DFT results

Compound, Functional, Remark, Adsorption energy from the free atom (negative if bound) [eV]
single W adatom on a (1×1) Mo bilayer on W(110), RPBE, the same calculation in r2SCAN+rVV10 missed its lab check on metal adatoms; the added element's arrangement is assumed, -6.059